First-principles data

cubic rocksalt (B1) Zn0.67Mg0.33O doped with zirconium on 4.17% of the cation sites, charge-balanced by vacancies on 4.17% of the cation sites, stress-free, one quasi-random Zn28Mg16Zr2O48 cell by r2SCAN+rVV10 => effective coordination number of Zn 5.8, mean bond length of Zn 2.113 Å, effective coordination number of Mg 5.9, mean bond length of Mg 2.105 Å, effective coordination number of Zr 5.8, mean bond length of Zr 2.101 Å
layered h-ZnO (constrained flat) with 4.17 cat.% Na and charge-compensating oxygen vacancies (2.08% of O sites), stress-free, one quasi-random Zn46Na2O47 cell by r2SCAN+rVV10 => effective coordination number of Zn 4.4, mean bond length of Zn 2.020 Å, effective coordination number of Na 4.4, mean bond length of Na 2.221 Å, effective coordination number of O 4.4, mean bond length of O 2.024 Å